First-principles data

Sn$_{2}$Al$_{3}$CoSc$_{3}$ in P-62m, hexagonal by r²SCAN -> theoretical density 4.984 g/cm3, average nearest-neighbor distance ⟨d$_{NN}$⟩ 2.631 angstrom, cell length a 6.963 angstrom, unit-cell edge length c 4.063 angstrom, average distance from the Sn site to its 9 nearest neighbors 2.920 angstrom
Rb$_{2}$SeO$_{2}$F$_{4}$ in I4/mmm, tetragonal by r²SCAN -> theoretical density 3.790 g/cm3, average nearest-neighbor distance ⟨d$_{NN}$⟩ 2.045 angstrom, cell length a 5.947 angstrom, unit-cell edge length c 8.869 angstrom, average distance from the Se site to its 6 nearest neighbors 1.784 angstrom
SnGe$_{4}$ in C2/m, monoclinic by r²SCAN -> theoretical density 5.407 g/cm3, average nearest-neighbor distance ⟨d$_{NN}$⟩ 2.492 angstrom, cell length a 13.74 angstrom, length of lattice vector b 4.139 angstrom, unit-cell edge length c 10.14 angstrom, lattice angle β of the conventional cell 119.3 deg
CsCl-type KH in Pm-3m by HSE06 -> theoretical density 1.708 g/cm3, average nearest-neighbor distance ⟨d$_{NN}$⟩ 2.937 angstrom, cell length a 3.391 angstrom, average distance from the K site to its 8 nearest neighbors 2.937 angstrom [measured: KH (B1, Fm-3m): density 1.43 g/cm³]
AuCs$_{3}$F$_{6}$ in P-1, triclinic, pressure: 4 GPa by PBEsol -> theoretical density 5.950 g/cm3, average nearest-neighbor distance ⟨d$_{NN}$⟩ 2.371 angstrom, average distance from the Au site to its 6 nearest neighbors 2.181 angstrom
H$_{2}$InF$_{5}$ in P1, triclinic by r²SCAN+D3(BJ) -> theoretical density 3.735 g/cm3, average nearest-neighbor distance ⟨d$_{NN}$⟩ 1.369 angstrom, cell length a 4.078 angstrom, length of lattice vector b 4.213 angstrom, unit-cell edge length c 5.773 angstrom, mean first-shell distance ⟨R⟩ for the F site 1.475 angstrom
GaNiLa in P4/nmm, tetragonal by PBEsol -> theoretical density 7.736 g/cm3, average nearest-neighbor distance ⟨d$_{NN}$⟩ 2.559 angstrom, cell length a 4.288 angstrom, unit-cell edge length c 6.241 angstrom, average distance from the Ga site to its 4 nearest neighbors 2.447 angstrom
Cd3MgS3Te in P3m1 by r²SCAN -> theoretical density 4.508 g/cm3, average nearest-neighbor distance ⟨d$_{NN}$⟩ 2.551 angstrom, cell length a 4.244 angstrom, unit-cell edge length c 13.82 angstrom, average distance from the Mg site to its 4 nearest neighbors 2.511 angstrom